DFT results

PBEsol predicts that Cr(Ti) in TiPdGe in #157 (sublattice concentration 1/9) has a substitution energy of 2.0 eV.

LDA gives Bi(Te) (site 3 of 3) in a sheet of ordered Sb2S0.5Te2.5 (sublattice concentration 1/10) (remark: doubtful: it includes the strain energy of another functional's geometry) a substitution energy of 1.2 eV.